compound, space group, functional, lattice constant a [Å], lattice constant c [Å], density [g/cm³], mean distance to the nearest neighbour [Å], shortest distance between two atoms [Å]
tetragonal Ni₃Rh, I4/mmm, GGA-PBEsol, 3.549, 7.178, 10.25, 2.509, 2.509